intermetallic Fe2PdCu(2 0 1) (#99) / DFT-r2SCAN / surface energy: 1.99 J/m²